{"compound": "gas-phase electron-impact dissociative ionization SeO₂Cl₂ + e⁻ → Cl⁺ + SeO₂Cl + 2e⁻", "method": "CCSD(T)//ωB97X-D3(BJ)", "remark": "not checked against measurements", "reaction threshold energy from thermochemistry at 0 K [eV]": 14.95}
{"compound": "otherwise hydrogen-terminated Ge(001) 2x1 surface", "system": "reaction Si2H6(g) → SiH3* + SiH3* (dissociative adsorption; SiH3 goes to the Ge atom and SiH3 to the Sn atom) at the two atoms of one dimer (bare Ge and bare Sn), 2.56 nm² surface cell", "method": "transition-state theory on rev-vdW-DF2//r2SCAN+rVV10", "remark": "r2SCAN+rVV10 missed its lab check on barriers", "log10 of the rate in s⁻¹ per unoccupied site for gas-phase reactant at 1 Torr crossing the barrier at 300 °C": 0.7, "log10 of the rate in s⁻¹ per unoccupied site for gas-phase reactant at 1 Torr crossing the barrier at 400 °C": 0.8, "log10 of the rate in s⁻¹ per unoccupied site for gas-phase reactant at 1 Torr crossing the barrier at 500 °C": 0.9, "log10 k (s⁻¹) for barrier crossing from the adsorbed state, 300 °C": 8.1, "log10 k (s⁻¹) for barrier crossing from the adsorbed state, 400 °C": 8.7, "log10 k (s⁻¹) for barrier crossing from the adsorbed state, 500 °C": 9.1}
{"compound": "one Cu atom on free-standing pristine monolayer 1H-NbS2", "method": "rev-vdW-DF2", "remark": "not checked against measurements", "permeation barrier across the sheet, referenced to the landing site [eV]": 2.95}
{"compound": "Si(100)-2×1 surface saturated with H–Si–Si–NH₂ dimers, all oriented the same way within a row", "system": "Si atom (bonded to 2 H and 2 Cl, and to N of the surface) of intact adsorbed SiH2Cl2, at a coverage of 0.85/nm²", "method": "r2SCAN ΔSCF on r2SCAN+rVV10 geometries", "remark": "not checked against measurements; at best metastable, as a reacted form is lower", "chemical shift of the silicon 2p3/2 binding energy relative to Si with 2 H and 2 Cl neighbours in SiH₂Cl₂ vapour [eV]": -2.84, "initial-state contribution to the Si 2p3/2 core-level shift relative to Si bonded to 2 H and 2 Cl in gas-phase SiH₂Cl₂ [eV]": -1.00, "Si 2p3/2 binding energy shift due to final-state effects (reference: Si attached to 2 H and 2 Cl in an isolated SiH₂Cl₂ molecule) [eV]": -1.84}
{"compound": "elementary step AlBrI₃* + * → AlBrI₂* + I* on Al₃Ta(110) with Al termination", "method": "harmonic transition-state theory on rev-vdW-DF2", "remark": "this method missed its lab check on barriers; an earlier saddle may be higher", "log10 kb (s⁻¹ per site, unit coverages) at 300 °C": 5.6}
{"compound": "alpha-aluminium oxide", "system": "C–O defect pair (C_Al–Oᵢ), charge 0, spin 1/2, about C1 symmetry, nucleus: Al with 6 O at 1.80 to 2.02 Å, 1.86 Å from the atom with the most spin", "method": "HSE06", "remark": "this charge is never the stable one; the isotropic part lacks core polarization", "smallest-magnitude principal value of the ²⁷Al hyperfine tensor [MHz]": -9.61, "intermediate-magnitude principal value of the ²⁷Al hyperfine tensor [MHz]": -11.5, "principal ²⁷Al hyperfine coupling of largest magnitude [MHz]": -12.4}
{"compound": "disordered RuO₂/Ru(0001) with 3.8 OH nm⁻², a stand-in for ruthenium's native oxide", "system": "reaction O-[C3H9Si]* + HfCl4 → O-HfCl3* + [C3H9Si]Cl at a full inhibitor layer of (dimethylamino)trimethylsilane (bound by SiMe3(NMe2) + H* → SiC3H9* + C2H7N; 2.5 per nm²), 1.57 nm² supercell, gas pressure 10 Pa", "method": "transition-state theory on rev-vdW-DF2//r2SCAN+rVV10", "remark": "not checked against measurements; its electronic state is in doubt; one patch of a glass that a learned potential made; with estimated vibrations", "base-10 logarithm of the per-site net rate in s⁻¹ at 150 °C, assuming no competing reactions": -28.9, "base-10 logarithm of the per-site net rate in s⁻¹ at 250 °C, assuming no competing reactions": -23.8, "base-10 logarithm of the per-site net rate in s⁻¹ at 350 °C, assuming no competing reactions": -20.2}
{"compound": "bare (0001) face of ruthenium", "system": "reaction HfCl4 → HfCl3* + Cl* at a full inhibitor layer of N,N-dimethylaniline (bound by PhNMe2 → C8H10N* + ½ H2; 1.9 per nm²), 1.57 nm² supercell, gas pressure 10 Pa", "method": "transition-state theory on optB88-vdW//r2SCAN+rVV10", "remark": "not checked against measurements; from a constrained structure, not a true saddle; the inhibitors move aside, over an unknown barrier; the top may be a constrained point on the way into the layer; with estimated vibrations", "activation energy for reaction out of the adsorbed state from the Arrhenius equation at 250 °C [eV]": 1.35, "log10 of the rate constant from the adsorbed state in s⁻¹ at 250 °C": 0.0, "base-10 logarithm of the reverse rate coefficient in s⁻¹ at 250 °C": 6.3, "log10 of the one-way (forward) rate per site in s⁻¹ at 250 °C, with no reverse reaction": -6.9}
{"compound": "CH3CH(CH3)NC(CH2)NCH(CH3)CH3 adsorbed on Ni/Si-terminated NiSi(111)", "method": "r2SCAN+rVV10//rev-vdW-DF2", "remark": "the same calculation in rev-vdW-DF2 missed its lab check", "formation energy relative to CH₄(g), NH₃(g) and H₂(g) [eV]": 6.02}
{"compound": "AlI₃* + CuCl* -> AlClI₃* + Cu* on Al-terminated θ-CuAl₂ (001)", "method": "optB88-vdW//rev-vdW-DF2", "remark": "this method puts whole depositions too far uphill; an adsorbate has partly split; the surface itself rearranges", "reaction energy at infinite separation of the adsorbed species [eV]": 0.20}
{"compound": "o-phase HfO₂(100) on an amorphous Al₂O₃ layer", "system": "O atom (bonded to 2 Al at 1.83 to 1.98 Å and 2 Hf at 2.12 to 2.25 Å; at the interface) in a stack", "method": "HSE06", "remark": "one small model of the interface", "ground-state IAO charge of O [e]": -0.82}
{"compound": "a-SiO₂ with 4.1 surface OH sites per nm²", "system": "band of the antisymmetric Si-O stretch of OH bonded to Si (mixed with the bend of OH bonded to Si; motion of the slab's own bonds; one mode per cell) at the reacting site before the step O-H* + SiMe3Cl → O-SiMe3* + HCl, cell area 1.5 nm²", "method": "PBEsol", "remark": "such values missed their lab check in r2SCAN+rVV10; one small patch, and a learned potential made the glass", "harmonic normal-mode frequency [cm⁻¹]": 1019}
{"compound": "hexagonal Al₅W", "space_group": "P6₃22, no. 182", "system": "Al vacancy, site symmetry 3.2, mult. 2, lowest found of this type", "method": "RPBE + dilute-defect thermodynamics", "remark": "the same calculation in r2SCAN missed its lab check on diffusion in compounds", "E_f^eff (300 °C, stoichiometric) [eV]": 1.49, "Arrhenius formation energy at 300 °C in Al-rich material (0.2 at.% excess Al) [eV]": 1.70, "Arrhenius formation energy at 300 °C in W-rich material (0.2 at.% excess W) [eV]": 1.21}
{"compound": "fluorine-passivated wurtzite ZnO(101̄0) with 11.9 fluorine atoms per nm²", "system": "reaction Zn* + 2 F* + iPrOH(g) → Zn vacancy + ZnF(OiPr)(g) + HF(g) at a top Zn atom (originally bonded to 4 F and 1 O), 1.34 nm² surface cell", "method": "rev-vdW-DF2//r2SCAN+rVV10", "remark": "r2SCAN+rVV10 missed its lab check on which materials etch; the surface is metastable, as it has a lower form", "overall reaction energy per atom removed [eV]": 2.47}
{"compound": "gas-phase DEA channel GeO(OH)₂ + e⁻ → GeO(OH)⁻ + OH", "method": "B2GP-PLYP-D3(BJ)//ωB97X-D3(BJ)", "remark": "not checked against measurements", "reaction threshold energy from thermochemistry at 0 K [eV]": 0.93}
{"compound": "O-site F in amorphous Ga-Zn mixed oxide ([Ga]:[Zn] = 1:1)", "system": "on a threefold-coordinated O site with Ga (1.83, 1.88 Å) and Zn (1.99 Å) neighbors in the pristine host", "method": "DD-PBE0", "remark": "a learned potential made the glass; not checked against measurements; one site in one model; includes a lasting rearrangement of the glass", "charge-state transition level (+1/−1) under the CBM [eV]": 0.63}